Q: What does r2SCAN meta-GGA give for a freestanding 2.29-nm-diameter nanowire oriented along the [110] direction of silver (Ag) (space group Fm-3m) (69 atoms per repeat, 300 K, current along the wire, by projection on atomic spheres)?
A: The ballistic conductance fraction at undercoordinated sites is 37.0 %.

Q: What does PBEsol + Kubo-Greenwood give for P randomly substituted for Al in nickel monoaluminide (NiAl) (space group Pm-3m) (6.1 per 100 lattice sites, or 12% of the Al sites, atoms at rest, averaged over directions)?
A: The electrical resistivity in the T → 0 limit is 22.6 μΩ cm and the ratio of residual resistivity ρ0 to defect content is 3.7 μΩ cm per % of sites.

Q: What does r2SCAN meta-GGA give for polar orthorhombic (Pca21) HfO2 with Al on 6.25% of the cation sites and Nb on 6.25% of the cation sites (clamped to the polar phase's (001) plane at -2% biaxial strain, in its own lowest orientation, one quasi-random Hf28Al2Nb2O64 cell) (remark: not checked against measurements)?
A: The relative energy with respect to the ferroelectric Pca2_1 film is -10.0 meV per formula unit.

Q: What does LAK give for F on O's site in a stack of amorphous HfO2 and amorphous SiO2 between TiN(001) electrodes with 1.7 more O per nm² (7.5 Å from the electrode's outer plane at interface 1 (with the amorphous HfO2), in the amorphous HfO2, at a site bonded to 3 Hf, 8.6×10¹³ per cm²) (remark: one site in one model; includes a wider rearrangement of the stack; not checked against measurements)?
A: The formation energy at the Fermi energy of the electrode, using F2 and O2 molecules as chemical potential references is 1.40 eV.

Q: What does PBEsol on r2SCAN geometries give for Ti at an Ta site in a-Ni50Ta50 (mean over sites) (remark: the same calculation in r2SCAN missed its lab check; a learned potential made the glass; only 2 sites gave a value; sites were chosen for an easy hop of the host's atom)?
A: The vacancy-hop activation energy relative to Ta self-diffusion (migration barrier difference minus binding energy) is -0.13 eV.

Q: What does DD-RSH-CAM give for an Ar_{i} center in magnesium aluminate spinel (space group Fd-3m) (remark: the guest may have taken a host atom's site; this charge state isn't settled)?
A: The nearest-neighbour Ar–O distance, charge state +4 is 2.34 Å and the nearest-neighbour Ar–Mg distance, charge state +3 is 2.48 Å.

Q: What does DFT-LDA give for anatase TiO2 with 1 Zn for Ti and 2 Sb for Ti in 16 formula units (lowest arrangement found, stress-free, space group C2, the ideal anatase cell's axes a ≤ b) (remark: the same calculation in PBEsol on the r2SCAN+rVV10 structure missed its lab check)?
A: The a-axis high-frequency permittivity ε∞ is 6.17, the bb component of the electronic dielectric tensor is 6.17 and the optical dielectric constant along the c axis is 5.80.

Q: What does HSE06 hybrid DFT give for a Ti_{Si}-Cl_{C} pair in 4H-silicon carbide (4H polytype, charge +2, spin 1/2, on the quasi-cubic site of C and the quasi-cubic site of Si, about Cs symmetry, nucleus: Cl with 3 Si at 2.28 to 2.31 Å and 1 Ti at 2.42 Å, part of the defect, 2.42 Å from the atom with the most spin) (remark: rough, as it's sensitive to the k-mesh; the isotropic part lacks core polarization; in a test radical the isotropic part was over 25% off the all-electron value)?
A: The ³⁵Cl isotropic HFCC is -7.40 MHz and the anisotropic HFCC b for ³⁵Cl (A∥ = a_iso + 2b) is -0.41 MHz.